Calculations on HgSrBaAs2 (P3m1) (+4.5% strain along [1-100], no Poisson relaxation) with GGA-PBEsol (remark: doubtful) yield an electronic density of states near the Fermi level (within about 0.2 eV) of 0.140 states/eV per atom.